Crystal & Case & Theory & Remark & Result \\
\hline
clean Si(001)-2×1 & band of the symmetric Si-Cl stretch of Cl bonded to Si (mixed with the skeletal bend at SiH bonded to C and two Cl; one mode per cell) at the reacting site after the step SiH2Cl2(g) → SiHCl2* + H* (at the two atoms of one dimer (bare Si and bare C)), 2.4 nm² cell & rev-vdW-DF2 & not checked against measurements; the product may have lower forms & infrared intensity (per cell, field normal to the surface) 14 km/mol \\
hydroxylated α-cristobalite SiO2(101) (single silanols, 4.9 OH/nm²) & band of the bend of CH bonded to two C and Hf (the 2nd highest in wavenumber of 6 such; one mode per cell) at the reacting site after the step O-H* + HfCp(NMe2)3 → O-Hf(C5H5)(NMe2)2* + HNMe2, 1.6 nm² surface cell & PBEsol & not checked against measurements; the product may have lower forms & infrared intensity (per cell, field normal to the surface) 0.0 km/mol \\
hydroxylated (-111) face of monoclinic-phase ZrO2 with bridge-bonded OH at an areal density of 4.5 nm⁻² & band of the umbrella of CH3 bonded to Si (3 modes per cell) at the reacting site after the step O-H* + SiMe3(NMe2) → O-SiMe3* + HNMe2, 1.3 nm² surface cell & rev-vdW-DF2 & not checked against measurements; the product may have lower forms & infrared intensity (per cell, field normal to the surface) 17 km/mol \\
otherwise H-covered Si0.5Ge0.5(001)-2×1 & band of the antisymmetric Si-H stretch of SiH3 bonded to Si (4 modes per cell) at the reacting site after the step Si2H6(g) → SiH3* + SiH3* (at the two atoms of one dimer (bare Si and bare Si)), 2.5 nm² cell & rev-vdW-DF2 & not checked against measurements; the product may have lower forms & infrared intensity (per cell, field normal to the surface) 15 km/mol \\
AlN(10-10) with NH2 and H coadsorbed one per site on all first-layer Al and N atoms respectively & band of the rock of NH2 bonded to Al (mixed with the wag of NH2 bonded to Al; the lower in wavenumber of 2 such; 4 modes per cell) at the reacting site after the step N-H* + HfCl4 → N-HfCl3* + HCl, 0.9 nm² surface cell & r²SCAN+rVV10 & not checked against measurements; noisy force constants; the product may have lower forms; less sure, as it couples to atoms that were held & infrared intensity (per cell, field normal to the surface) 1.9 km/mol \\
hydroxylated (-111) surface of monoclinic HfO2 with 2.3 terminal OH/nm² and 2.3 bridging OH/nm² & band of the O-H stretch of hydrogen-bonded OH bonded to two Hf (2 modes per cell) at the reacting site before the step O-H* + MoO2Cl2 → O-MoO2Cl* + HCl, 1.3 nm² surface cell & r²SCAN+rVV10 & not checked against measurements & infrared intensity (per cell, field normal to the surface) 75 km/mol \\
β-Si3N4(0001) with 6.0 NH2 and 6.0 NH per nm² & band of the C-H stretch of CH3 bonded to N (the highest in wavenumber of 3 such; one mode per cell) at the reacting site after the step N-H* + HfCp(NMe2)3 → N-Hf(C5H5)(NMe2)2* + HNMe2, 1.5 nm² cell & PBEsol & not checked against measurements; the product may have lower forms & infrared intensity (per cell, field normal to the surface) 1.3 km/mol \\
diamond(100)-(2×1), with one H on each dimer atom & band of the bend of CH bonded to three C (the lower in wavenumber of 2 such; 8 modes per cell), 1.0 nm² surface cell & rev-vdW-DF2 & not checked against measurements; less sure, as it couples to atoms that were held & infrared intensity (per cell, field normal to the surface) 8.0 km/mol \\
(2×1)-reconstructed Ge(100) surface with each dimer capped by one OH and one H and all OH on the same side of the row & band of the Hf-N stretch of N bonded to two C and Hf (mixed with the skeletal bend at CH2 bonded to C and N; the 3rd highest in wavenumber of 3 such; one mode per cell) at the reacting site after the step O-H* + Hf(NEtMe)4 → O-Hf(NEtMe)3* + HNEtMe, 1.3 nm² surface cell & rev-vdW-DF2 & not checked against measurements; the product may have lower forms & infrared intensity (per cell, field normal to the surface) 0.1 km/mol \\
GaN(0001) with OH and H2O coadsorbed in a 3:1 ratio and occupying all top-layer Ga sites & band of the wag of OH2 bonded to Ga (mixed with the bend of OH bonded to Ga; the higher in wavenumber of 2 such; 2 modes per cell), 1.0 nm² surface cell & PBEsol & not checked against measurements; the slab has an unscreened polarization field; rough, from few k-points & infrared intensity (per cell, summed over both in-plane directions) 140 km/mol \\
hydroxylated α-Al2O3(0001), with 15.3 bridging OH per nm² & band of the bend of OH bonded to two Al (the highest in wavenumber of 3 such; one mode per cell) at the reacting site before the step O-H* + SiMe2(NMe2)2 → O-SiMe2(NMe2)* + HNMe2, 1.4 nm² cell & PBEsol & not checked against measurements; rough, from few k-points & infrared intensity (per cell, summed over both in-plane directions) 37 km/mol \\
amorphous Ta2O5 surface with 4.7 OH groups per nm² & band of the bend of OH bonded to two Ta (the lower in wavenumber of 2 such; one mode per cell), 1.3 nm² surface cell & PBEsol & not checked against measurements; one small patch, and a learned potential made the glass; rough, from few k-points & infrared intensity (per cell, summed over both in-plane directions) 150 km/mol \\